Calculated properties

Task: estimate the r2SCAN+rVV10 result for the reaction Si-H + NH3 → Si-NH2 + H2 of one molecule with one Si-H bond in Si₄₆N₃₂C₂₆H₂₈ model of a-SiCN:H at 21 at% H (at one 1.49 Å bond picked as typical, with the attacked Si bonded to 1 H, 1 N and 2 C, and the leaving H to 1 Si, with the molecule beside it, before it reacts) (remark: the glass is a bond-switching model; other bonds change too).
Answer: internuclear distance r between the attacked silicon and the leaving hydrogen 1.54 Å, interatomic distance from the attacked Si center to the N of the reacting molecule 3.66 Å, interatomic distance between the reacting molecule's N and the migrating H 1.01 Å and d(H_leaving–H_transferred) 2.94 Å

Q: What does r2SCAN+rVV10 give for the reaction Si-H + NH3 → Si-NH2 + H2 of one molecule with one Si-H bond in amorphous Si₄₀C₄₄H₆₀ (SiC:H, [H] = 42 at.%) (at one 1.49 Å bond picked as typical, with the attacked Si bonded to 1 H, 2 C and 1 Si, and the leaving H to 1 Si, with the molecule beside it, before it reacts) (remark: the glass is a bond-switching model)?
A: The internuclear distance r between the attacked silicon and the leaving hydrogen is 1.49 Å, the interatomic distance from the attacked Si center to the N of the reacting molecule is 3.57 Å, the interatomic distance between the reacting molecule's N and the migrating H is 1.02 Å and the d(H_leaving–H_transferred) is 2.53 Å.

Task: estimate the r2SCAN+rVV10 result for the reaction Si-H + HCl → Si-Cl + H2 of one molecule with one Si-H bond in hydrogenated amorphous silicon carbonitride (SiCN:H) with 39% H (modelled as Si36N22C28H54) (at one 1.5 Å bond picked as typical, with the attacked Si bonded to 1 H, 1 N and 2 C, and the leaving H to 1 Si, with the molecule beside it, before it reacts) (remark: the glass is a bond-switching model).
Answer: internuclear distance r between the attacked silicon and the leaving hydrogen 1.50 Å, interatomic distance from the attacked Si center to the Cl of the reacting molecule 4.68 Å, interatomic distance between the reacting molecule's Cl and the migrating H 1.30 Å and d(H_leaving–H_transferred) 2.73 Å

Task: estimate the r2SCAN+rVV10 result for the reaction Si-H + H2S → Si-SH + H2 of one molecule with one Si-H bond in Si₄₄N₆₂H₂₆ model of a-SiN:H with 20% hydrogen content (at one 1.48 Å bond picked for a low product, with the attacked Si bonded to 1 H and 3 N, and the leaving H to 1 Si, with the molecule beside it, before it reacts) (remark: the glass is a bond-switching model).
Answer: internuclear distance r between the attacked silicon and the leaving hydrogen 1.48 Å, interatomic distance from the attacked Si center to the S of the reacting molecule 4.34 Å, interatomic distance between the reacting molecule's S and the migrating H 1.35 Å and d(H_leaving–H_transferred) 3.90 Å

Task: estimate the r2SCAN+rVV10 result for the reaction Si-H + HF → Si-F + H2 of one molecule with one Si-H bond in a-Si:H supercell of composition H₁₂Si₁₀₈ (hydrogen atomic fraction 10%) (at one 1.49 Å bond picked for a low transition state, with the attacked Si bonded to H at 1.49, H at 1.49, Si at 2.30 and Si at 2.30 Å, and the leaving H to Si at 1.49 Å, the 2nd of 2 such, with the molecule beside it, before it reacts) (remark: a learned potential made the glass).
Answer: internuclear distance r between the attacked silicon and the leaving hydrogen 1.49 Å, interatomic distance from the attacked Si center to the F of the reacting molecule 4.68 Å, interatomic distance between the reacting molecule's F and the migrating H 0.94 Å and d(H_leaving–H_transferred) 3.85 Å